Simulation summary

crystal & space group & system & functional & remark & result \\
\hline
CO2* → CO* + O* on Rh(211) with 15.0 × 10¹⁴ O atoms/cm² present beforehand & - & 1.07 nm² of surface per periodic cell & harmonic transition-state theory on rev-vdW-DF2 & this method missed its lab check on clean surfaces' barriers; the surface itself rearranges; the barrier may be too high, as the path starts above the reactants' lowest state; the layer rearranges into a higher form than its reference, and a lower one may exist; the search may have missed a lower arrangement of the layer & log10 of the forward rate coefficient in s⁻¹ at 200 °C -15.6; log10 of the forward rate coefficient in s⁻¹ at 300 °C -11.1; log10 of the forward rate coefficient in s⁻¹ at 400 °C -7.9 \\
Ru(0001), with a quarter layer of O in hcp hollows (2×2) & - & C atom (in C10H9Ru; bonded to 2 C and Ru, and to 3 Ru of the surface) of the adsorbed product of the step RuCp2 → C10H9Ru* + H* (RuCp2 dissociates at a C-H bond of a ring), coverage 0.99 per nm² & RPBE ΔSCF on r2SCAN+rVV10 geometries & its lab check passed, but had no case like this; the product may have lower forms & C 1s XPS peak position on a Fermi-referenced binding-energy scale calibrated with one measured line 284.41 eV \\
bare CoSi2(111), ending in a Si-Co-Si trilayer & - & C atom (bonded to H, N and C, and to Si of the surface) of intact adsorbed pyrrole, coverage 0.91 per nm² & RPBE ΔSCF on r2SCAN+rVV10 geometries & not checked against measurements & core-level C 1s binding-energy shift (relative to C bonded to H, N and C in gaseous pyrrole, after adding the adsorbate-free surface's work function) -0.22 eV \\
wurtzite Al0.86Sc0.14N(0001) capacitor with short-circuited Pt(111) electrodes & - & 8-cation-layer monodomain film, zigzag-chain ordering of the minority cation, abrupt interfaces, face-centered cubic platinum strained to match & RPBE on r2SCAN+rVV10 geometries & not checked against measurements & normal component of the electric field within the film (negative if directed against the polarisation) 1.2 MV/cm \\
splitting of Ir(CH2CHCH2)(CO)3* into co-products Ir(CO)3* and CH2CHCH2* on the (211) face of iridium & - & - & rev-vdW-DF2 & this method puts whole depositions too far uphill & ΔrE for separately adsorbed species -2.48 eV \\
wurtzite GaN & P63mc & vacancy of Ga, charge -1, spin 1, about Cs symmetry, nucleus: Ga with 4 N at 1.86 to 1.97 Å, 3.87 Å from the atom with the most spin & PBEsol on HSE06 geometries & - & ⁶⁹Ga quadrupole coupling constant -24.5 MHz; net spin within the atom's Voronoi cell -0.001 electrons \\
gaseous PtF & - & name: platinum monofluoride & PBE0-D3(BJ)//ωB97X-D3(BJ) & not checked against measurements; includes a large, rough spin-orbit shift & vertical ionization energy 9.95 eV; VDE (anion) 2.17 eV \\
zinc-blende SiC & - & Ir_Si center, q = +1, defect density 1×10²⁰ cm⁻³, without phonon-carrier scattering & r2SCAN + T-matrix and Boltzmann transport & this method missed its lab check on dopants that give free carriers; the defect's scattering is probably a little low & reduction in lattice thermal conductivity at 300 K 65 %; increase in inverse thermal conductivity at 300 K 3.7 m K/kW \\